First-principles data

## Fe₂IrBe (space group P4₂/mmc)
r2SCAN with spin-orbit coupling, self-consistent results
magnetic anisotropy energy density K calculated self-consistently with r²SCAN: -9.94 MJ/m³
self-consistent r2SCAN magnetic anisotropy energy per magnetic atom: -1.451 meV

## TaMnFe₃Ge (space group P6₃mc)
r2SCAN with spin-orbit coupling, self-consistent results
magnetic anisotropy energy density K calculated self-consistently with r²SCAN: -1.20 MJ/m³
self-consistent r2SCAN magnetic anisotropy energy per magnetic atom: -0.146 meV

## WFe (space group P63/mmc)
r2SCAN with spin-orbit coupling, self-consistent results
magnetic anisotropy energy density K calculated self-consistently with r²SCAN: -19.87 MJ/m³
self-consistent r2SCAN magnetic anisotropy energy per magnetic atom: -3.394 meV

## YFeOs (space group Imma)
r2SCAN with spin-orbit coupling, self-consistent results
magnetic anisotropy energy density K calculated self-consistently with r²SCAN: 6.72 MJ/m³
self-consistent r2SCAN magnetic anisotropy energy per magnetic atom: 2.186 meV

## Mn₅Ir₃ (space group P4̄m2)
r2SCAN with spin-orbit coupling, self-consistent results
magnetic anisotropy energy density K calculated self-consistently with r²SCAN: 3.11 MJ/m³
self-consistent r2SCAN magnetic anisotropy energy per magnetic atom: 0.428 meV

## Mn₄Os₂Zn₂C (space group P4/mmm)
r2SCAN with spin-orbit coupling, self-consistent results
magnetic anisotropy energy density K calculated self-consistently with r²SCAN: -21.62 MJ/m³
self-consistent r2SCAN magnetic anisotropy energy per magnetic atom: -3.896 meV

## Mn₇OsIr₂Ga₂ (space group P4̄m2)
r2SCAN with spin-orbit coupling, self-consistent results
magnetic anisotropy energy density K calculated self-consistently with r²SCAN: 10.71 MJ/m³
self-consistent r2SCAN magnetic anisotropy energy per magnetic atom: 1.586 meV

## MnCuPo₂ (space group P4/nmm)
r2SCAN with spin-orbit coupling, self-consistent results
magnetic anisotropy energy density K calculated self-consistently with r²SCAN: 3.18 MJ/m³
self-consistent r2SCAN magnetic anisotropy energy per magnetic atom: 2.272 meV